Task: estimate the HSE06 on r²SCAN geometries result for an O atom (bonded to 1 In and 2 Ga at 1.85 to 2.07 Å) in amorphous In-Ga-Zn-O (In:Ga:Zn = 1:4:1) (quenched, defect-free, sample ID 6) (remark: such values missed their lab check; a learned potential made the glass).
Answer: nuclear quadrupole coupling constant C_Q of ¹⁷O 6.20 MHz

Q: What does LAK on r²SCAN geometries give for an O atom (bonded to 3 Ga; 3.31 Å from the defect) at interstitial H (charge -1; as H on metal; nearest metals Ga at 1.5 Å, In at 2.7 Å, Ga at 2.8 Å, Ga at 3.5 Å and Ga at 3.6 Å) in a-In-Ga-O (cation ratio In:Ga = 1:2) (remark: such values missed their lab check; a learned potential made the glass; usually not the lowest form at this charge; includes a lasting rearrangement of the glass)?
A: The nuclear quadrupole coupling constant C_Q of ¹⁷O is 4.63 MHz.

Task: estimate the LAK on r²SCAN geometries result for an O atom (bonded to 3 In and 1 Zn; 3.45 Å from the defect) at interstitial H (charge +1; as a hydroxyl; nearest metals Zn at 2.4 Å, Zn at 2.5 Å, Zn at 2.5 Å, In at 2.8 Å and Zn at 2.9 Å) in a-In-Zn-O (cation ratio In:Zn = 2:1) (remark: such values missed their lab check; a learned potential made the glass; the sign means little, as η is near 1).
Answer: nuclear quadrupole coupling constant C_Q of ¹⁷O -2.69 MHz

Task: estimate the DFT (r2SCAN) result for an O atom (bonded to 1 In, 1 Ga and 2 Zn; 3.82 Å from the defect) at interstitial H (charge -1; as a hydroxyl; nearest metals Ga at 2.5 Å, In at 2.7 Å, In at 2.9 Å, In at 2.9 Å and In at 3.0 Å) in amorphous In-Ga-Zn-O (In:Ga:Zn = 3:2:1) (remark: such values missed their lab check; a learned potential made the glass; it may ionize in a larger cell; metals trap two of the electrons, and in HSE06 such forms are almost never as stable as charge +1; includes a lasting rearrangement of the glass).
Answer: nuclear quadrupole coupling constant C_Q of ¹⁷O -2.19 MHz and quadrupole asymmetry parameter η 0.58

Q: What does DFT (r2SCAN) give for an O atom (bonded to 1 In and 4 Zn; to 1 In and 3 Zn without the defect; 2.97 Å from the defect) at interstitial H (charge -1; as a hydroxyl; nearest metals Zn at 2.4 Å, In at 2.5 Å, Zn at 2.6 Å, In at 2.7 Å and Zn at 2.7 Å) in a-In-Zn-O (cation ratio In:Zn = 1:2) (remark: such values missed their lab check; a learned potential made the glass; it may ionize in a larger cell; metals trap two of the electrons, and in HSE06 such forms are almost never as stable as charge +1)?
A: The nuclear quadrupole coupling constant C_Q of ¹⁷O is -2.85 MHz and the quadrupole asymmetry parameter η is 0.86.

Q: What does DFT (r2SCAN) give for an O atom (bonded to 1 In and 3 Zn; 3.64 Å from the defect) at interstitial H (charge -1; as a hydroxyl; nearest metals In at 2.6 Å, Zn at 2.7 Å, In at 2.7 Å, Zn at 2.9 Å and Zn at 2.9 Å) in a-In-Zn-O (cation ratio In:Zn = 1:3) (remark: such values missed their lab check; a learned potential made the glass; it may ionize in a larger cell; metals trap two of the electrons, and in HSE06 such forms are almost never as stable as charge +1; includes a lasting rearrangement of the glass)?
A: The nuclear quadrupole coupling constant C_Q of ¹⁷O is -2.30 MHz and the quadrupole asymmetry parameter η is 0.73.

Q: What does LAK on r²SCAN geometries give for an O atom (bonded to 4 In; 3.09 Å from the defect) at an O vacancy holding one H (charge +1; as H on metal; the missing O was bonded to 3 In and 1 Zn; nearest metals In at 2.1 Å, In at 2.2 Å, In at 2.6 Å, Zn at 3.3 Å and In at 3.4 Å) in amorphous In-Zn oxide (In:Zn = 5:1) (remark: such values missed their lab check; a learned potential made the glass)?
A: The nuclear quadrupole coupling constant C_Q of ¹⁷O is 1.74 MHz.

Task: estimate the LAK on r²SCAN geometries result for an O atom (bonded to 1 In and 2 Ga; to 1 In and 3 Ga without the defect; 3.13 Å from the defect) at an O vacancy (charge 0; the missing O was bonded to 3 Ga; nearest metals Ga at 1.5 Å, Ga at 2.0 Å, Ga at 2.1 Å, In at 3.5 Å and Ga at 3.7 Å) in a-In-Ga-O (cation ratio In:Ga = 1:5) (remark: such values missed their lab check; a learned potential made the glass).
Answer: nuclear quadrupole coupling constant C_Q of ¹⁷O 3.39 MHz

Q: What does LAK on r²SCAN geometries give for an O atom (bonded to 1 In, 1 Ga and 2 Zn; 2.81 Å from the defect) at an O vacancy with one H 2.7 Å away (charge -1; as H on metal; the missing O was bonded to 1 In and 3 Zn; the metals nearest to the vacant site are In at 1.4 Å, Zn at 2.2 Å, Zn at 2.4 Å, Zn at 3.0 Å and In at 3.2 Å) in non-crystalline InGaZnO4 (remark: such values missed their lab check; a learned potential made the glass; metals trap two of the electrons, and in HSE06 such forms are almost never as stable as charge +1; includes a lasting rearrangement of the glass)?
A: The nuclear quadrupole coupling constant C_Q of ¹⁷O is -3.09 MHz.

Task: estimate the HSE06 on r²SCAN geometries result for an O atom (bonded to 2 In and 3 Zn; to 2 In and 2 Zn without the defect; 3.15 Å from the defect) at an O vacancy (charge +2; the missing O was bonded to 2 In and 2 Zn; nearest metals In at 2.1 Å, In at 2.2 Å, Zn at 2.4 Å, Zn at 2.7 Å and Zn at 3.3 Å) in amorphous In-Zn oxide (In:Zn = 1:1) (remark: such values missed their lab check; a learned potential made the glass).
Answer: nuclear quadrupole coupling constant C_Q of ¹⁷O 3.89 MHz

Task: estimate the HSE06 on r²SCAN geometries result for an O atom (bonded to 1 Ga and 3 Zn at 1.90 to 2.12 Å) in amorphous Ga-Zn oxide (Ga:Zn = 1:2) (defect-free, quenched sample 5) (remark: such values missed their lab check; a learned potential made the glass; the sign means little, as η is near 1).
Answer: nuclear quadrupole coupling constant C_Q of ¹⁷O -3.37 MHz

Task: estimate the HSE06 on r²SCAN geometries result for an O atom (bonded to 1 Ga and 2 Zn; 3.27 Å from the defect) at an O vacancy with one H 4.0 Å away (charge -1; as H on metal; the missing O was bonded to 2 Ga and 2 Zn; the metals nearest to the vacant site are Ga at 1.3 Å, Zn at 1.8 Å, Zn at 2.1 Å, Zn at 3.2 Å and Zn at 3.4 Å) in a-Ga-Zn-O (cation ratio Ga:Zn = 1:1) (remark: such values missed their lab check; a learned potential made the glass; metals trap two of the electrons).
Answer: nuclear quadrupole coupling constant C_Q of ¹⁷O 4.09 MHz

Q: What does HSE06 on r²SCAN geometries give for an O atom (bonded to 1 In and 2 Ga; 3.86 Å from the defect) at interstitial H (charge -1; as a hydroxyl; nearest metals Zn at 2.4 Å, Zn at 2.4 Å, Zn at 2.4 Å, Ga at 2.6 Å and In at 2.7 Å) in amorphous In-Ga-Zn-O (In:Ga:Zn = 1:3:2) (remark: such values missed their lab check; a learned potential made the glass; metals trap two of the electrons, and in HSE06 such forms are almost never as stable as charge +1; includes a lasting rearrangement of the glass)?
A: The nuclear quadrupole coupling constant C_Q of ¹⁷O is 5.41 MHz.

Task: estimate the LAK on r²SCAN geometries result for an O atom (bonded to 2 In, 1 Ga and 1 Zn; 2.90 Å from the defect) at interstitial H (charge -1; as H on metal; nearest metals In at 1.8 Å, Ga at 1.9 Å, In at 2.5 Å, Zn at 2.6 Å and In at 3.2 Å) in amorphous In-Ga-Zn-O (In:Ga:Zn = 2:3:1) (remark: such values missed their lab check; a learned potential made the glass; usually not the lowest form at this charge; the sign means little, as η is near 1).
Answer: nuclear quadrupole coupling constant C_Q of ¹⁷O 2.69 MHz

Task: estimate the DFT (r2SCAN) result for an O atom (bonded to 4 Zn; 3.72 Å from the defect) at an O vacancy (charge +2; the missing O was bonded to 1 Ga and 3 Zn; nearest metals Zn at 1.8 Å, Zn at 2.1 Å, Zn at 2.3 Å, Ga at 2.5 Å and Zn at 3.2 Å) in a-Ga-Zn-O (cation ratio Ga:Zn = 1:5) (remark: such values missed their lab check; a learned potential made the glass).
Answer: nuclear quadrupole coupling constant C_Q of ¹⁷O 2.12 MHz and quadrupole asymmetry parameter η 0.44

Q: What does DFT (r2SCAN) give for an O atom (bonded to 2 In and 2 Ga; 2.72 Å from the defect) at interstitial H (charge -1; as a hydroxyl; nearest metals Ga at 2.3 Å, Ga at 2.6 Å, In at 2.6 Å, Ga at 2.7 Å and In at 2.7 Å) in amorphous In-Ga oxide (In:Ga = 1:1) (remark: such values missed their lab check; a learned potential made the glass; metals trap two of the electrons, and in HSE06 such forms are almost never as stable as charge +1; includes a lasting rearrangement of the glass)?
A: The nuclear quadrupole coupling constant C_Q of ¹⁷O is 3.17 MHz and the quadrupole asymmetry parameter η is 0.36.

Q: What does HSE06 on r²SCAN geometries give for an O atom (bonded to 1 Ga and 2 Zn; 2.65 Å from the defect) at an O vacancy holding two H (charge 0; as two H on metals; the missing O was bonded to 2 In and 2 Zn; nearest metals In at 2.0 Å, Zn at 2.1 Å, Zn at 2.2 Å, In at 2.9 Å and Ga at 3.1 Å) in amorphous In-Ga-Zn oxide (In:Ga:Zn = 1:1:4) (remark: such values missed their lab check; a learned potential made the glass)?
A: The nuclear quadrupole coupling constant C_Q of ¹⁷O is 5.01 MHz.

Task: estimate the LAK on r²SCAN geometries result for an O atom (bonded to 2 In and 1 Ga; 1.89 Å from the defect) at interstitial H (charge +1; as a hydroxyl; nearest metals In at 2.5 Å, In at 2.7 Å, In at 2.7 Å, In at 2.8 Å and In at 2.9 Å) in a-In-Ga-O (cation ratio In:Ga = 2:1) (remark: such values missed their lab check; a learned potential made the glass).
Answer: nuclear quadrupole coupling constant C_Q of ¹⁷O 4.12 MHz

Task: estimate the LAK on r²SCAN geometries result for an O atom (bonded to 1 In, 1 Ga and 2 Zn; 3.22 Å from the defect) at an O vacancy holding two H (charge +2; as one H on metal and a hydroxyl; the missing O was bonded to 2 In and 2 Zn; nearest metals Zn at 1.9 Å, In at 2.2 Å, In at 2.5 Å, Zn at 2.6 Å and Ga at 3.3 Å) in amorphous In-Ga-Zn-O (In:Ga:Zn = 1:1:2) (remark: such values missed their lab check; a learned potential made the glass).
Answer: nuclear quadrupole coupling constant C_Q of ¹⁷O 1.64 MHz

Task: estimate the LAK on r²SCAN geometries result for an O atom (of a hydroxyl; neighbours Ga at 1.86 Å (which has 4 O), Ga at 1.97 Å (5 O); H at 0.968 Å; 0.97 Å from the defect) at interstitial H (charge -1; as a hydroxyl; nearest metals Ga at 2.4 Å, Ga at 2.4 Å, Ga at 2.9 Å, Ga at 3.3 Å and Ga at 3.4 Å) in non-crystalline Ga2O3 (remark: such values missed their lab check; a learned potential made the glass; metals trap two of the electrons; includes a lasting rearrangement of the glass).
Answer: nuclear quadrupole coupling constant C_Q of ¹⁷O 7.10 MHz and quadrupole asymmetry parameter η 0.88

Q: What does DFT (r2SCAN) give for an O atom (bonded to 2 In and 2 Zn at 1.99 to 2.28 Å) in amorphous In-Ga-Zn oxide (In:Ga:Zn = 2:1:3) (defect-free, quenched sample 4) (remark: such values missed their lab check; a learned potential made the glass)?
A: The nuclear quadrupole coupling constant C_Q of ¹⁷O is 2.85 MHz and the quadrupole asymmetry parameter η is 0.20.

Q: What does HSE06 on r²SCAN geometries give for an O atom (bonded to 4 In; 3.76 Å from the defect) at interstitial H (charge +1; as a hydroxyl; nearest metals Ga at 2.4 Å, In at 2.6 Å, Ga at 2.6 Å, In at 2.9 Å and In at 2.9 Å) in amorphous In-Ga-Zn-O (In:Ga:Zn = 3:1:1) (remark: such values missed their lab check; a learned potential made the glass)?
A: The nuclear quadrupole coupling constant C_Q of ¹⁷O is 1.41 MHz.

Task: estimate the DFT (r2SCAN) result for an O atom (bonded to 3 In; 3.58 Å from the defect) at interstitial H (charge -1; as a hydroxyl; nearest metals In at 2.5 Å, In at 2.6 Å, In at 2.8 Å, In at 2.9 Å and In at 3.3 Å) in non-crystalline In2O3 (remark: such values missed their lab check; a learned potential made the glass; it may ionize in a larger cell; metals trap two of the electrons, and in HSE06 such forms are almost never as stable as charge +1).
Answer: nuclear quadrupole coupling constant C_Q of ¹⁷O 4.75 MHz and quadrupole asymmetry parameter η 0.56

Task: estimate the HSE06 on r²SCAN geometries result for an O atom (bonded to 1 In and 2 Ga; to 2 In and 2 Ga without the defect; 2.81 Å from the defect) at an O vacancy (charge +2; the missing O was bonded to 3 In and 1 Ga; nearest metals Ga at 2.3 Å, In at 2.6 Å, In at 2.6 Å, In at 2.6 Å and Zn at 2.7 Å) in amorphous In-Ga-Zn-O (In:Ga:Zn = 4:1:1) (remark: such values missed their lab check; a learned potential made the glass).
Answer: nuclear quadrupole coupling constant C_Q of ¹⁷O 4.88 MHz

Task: estimate the LAK on r²SCAN geometries result for an O atom (bonded to 1 In and 3 Zn; 2.93 Å from the defect) at interstitial H (charge +1; as a hydroxyl; nearest metals Zn at 2.4 Å, Zn at 2.4 Å, Zn at 2.6 Å, Zn at 2.6 Å and In at 2.7 Å) in a-In-Zn-O (cation ratio In:Zn = 1:5) (remark: such values missed their lab check; a learned potential made the glass).
Answer: nuclear quadrupole coupling constant C_Q of ¹⁷O 1.09 MHz

Task: estimate the DFT (r2SCAN) result for an O atom (bonded to 2 In and 2 Zn; to 2 In and 3 Zn without the defect; 2.90 Å from the defect) at an O vacancy (charge 0; the missing O was bonded to 1 In and 2 Zn; nearest metals In at 1.3 Å, Zn at 1.7 Å, Zn at 2.7 Å, Zn at 2.8 Å and Zn at 3.2 Å) in amorphous In-Ga-Zn oxide (In:Ga:Zn = 5:1:6) (remark: such values missed their lab check; a learned potential made the glass; includes a lasting rearrangement of the glass).
Answer: nuclear quadrupole coupling constant C_Q of ¹⁷O 2.64 MHz and quadrupole asymmetry parameter η 0.39

Q: What does LAK on r²SCAN geometries give for an O atom (bonded to 1 Ga and 3 Zn; 3.22 Å from the defect) at an O vacancy (charge +2; the missing O was bonded to 1 Ga and 3 Zn; nearest metals Zn at 2.0 Å, Zn at 2.0 Å, Ga at 2.2 Å, Zn at 2.8 Å and Ga at 3.0 Å) in amorphous In-Ga-Zn-O (In:Ga:Zn = 1:3:6) (remark: such values missed their lab check; a learned potential made the glass; includes a lasting rearrangement of the glass)?
A: The nuclear quadrupole coupling constant C_Q of ¹⁷O is 5.60 MHz.

Q: What does LAK on r²SCAN geometries give for an O atom (bonded to 4 In; 2.62 Å from the defect) at an O vacancy (charge +2; the missing O was bonded to 3 In and 1 Zn; nearest metals Zn at 2.2 Å, In at 2.4 Å, In at 2.5 Å, In at 2.6 Å and In at 3.0 Å) in amorphous In-Ga-Zn-O (In:Ga:Zn = 5:1:3) (remark: such values missed their lab check; a learned potential made the glass)?
A: The nuclear quadrupole coupling constant C_Q of ¹⁷O is 3.03 MHz.

Q: What does DFT (r2SCAN) give for an O atom (bonded to 3 In; 2.54 Å from the defect) at an O vacancy (charge 0; the missing O was bonded to 3 In and 1 Zn; nearest metals In at 1.7 Å, Zn at 1.8 Å, In at 2.1 Å, In at 2.6 Å and Zn at 3.5 Å) in amorphous In-Ga-Zn-O (In:Ga:Zn = 2:1:2) (remark: such values missed their lab check; a learned potential made the glass)?
A: The nuclear quadrupole coupling constant C_Q of ¹⁷O is 4.33 MHz and the quadrupole asymmetry parameter η is 0.17.